Simulation summary

HSE06 (relaxed in HSE06) + transition-state theory with r²SCAN prefactors gives O-vacancy defect in low-density a-InGaZnO₄ (5.53 g cm⁻³) (structure 8, 168 atoms per cell) (remark: a learned potential made the glass; not checked against measurements) a log10 defect diffusivity (cm²/s), 100 °C, EF at conduction band minimum, trapping at q = 0 of -23.4, a log10 defect diffusivity (cm²/s), 200 °C, EF at conduction band minimum, trapping at q = 0 of -18.9, a log10 defect diffusivity (cm²/s), 300 °C, EF at conduction band minimum, trapping at q = 0 of -15.9 and a log10 defect diffusivity (cm²/s), 400 °C, EF at conduction band minimum, trapping at q = 0 of -13.8.